Q: What does G0W0@ωB97X-D3(BJ)//ωB97X-D3(BJ) give for gaseous SnMe3(OiPr) (name: isopropoxotrimethyltin) (remark: not checked against measurements)?
A: The binding energy of the occupied level numbered 2 from the HOMO, degenerate sets counted once is 9.9 eV, the binding energy of the occupied level numbered 3 from the HOMO, degenerate sets counted once is 10.5 eV, the binding energy of the occupied level numbered 4 from the HOMO, degenerate sets counted once is 12.5 eV, the binding energy of the occupied level numbered 5 from the HOMO, degenerate sets counted once is 12.7 eV, the binding energy of the occupied level numbered 6 from the HOMO, degenerate sets counted once is 13.6 eV and the binding energy of the occupied level numbered 7 from the HOMO, degenerate sets counted once is 14.0 eV.